| compound | symmetry | measured | method | remark | maximum zone-center phonon frequency (no LO-TO splitting) [1/cm] |
|---|---|---|---|---|---|
| cubic BaSnO3 | Pm-3m | highest zone-centre phonon 723 cm⁻¹ (cubic perovskite, single crystal, LO3 mode, flux-grown, far-IR spectroscopy) | DFT-PBEsol | without LO-TO splitting | 611 |